Computed values

Calculations on Al2GeS (space group I-42d) with r2SCAN yield a density of 3.01 g/cc, an energy relative to the most stable decomposition products of 41 meV/atom and a cohesive energy of 4.01 eV per atom. With r2SCAN, we obtain for β-Al₉Mn₃Si a density of 3.91 g/cc, an energy relative to the most stable decomposition products of -19 meV/atom, a cohesive energy of 3.83 eV per atom and a DOS at E_F of 0.38 per eV per atom. Calculations on tetragonal praseodymium chromate(V) (space group I4₁/amd, No. 141) with r2SCAN+U yield a density of 4.86 g/cc and an energy relative to the most stable decomposition products of 1 meV/atom. With r2SCAN, we obtain for ZrTa2B6 (space group P6/mmm) a density of 10.09 g/cc, an energy relative to the most stable decomposition products of 30 meV/atom, a cohesive energy of 7.35 eV per atom and a DOS at E_F of 0.21 per eV per atom.